We ran RPBE//rev-vdW-DF2 on CH$_{2}$C(O)CC(C)O/Mo(321) (remark: the same calculation in rev-vdW-DF2 missed its lab check) and found that its ΔE$_{f}$ (vs. CH$_{4}$(g), H$_{2}$O(g), H$_{2}$(g)) is 6.07 eV.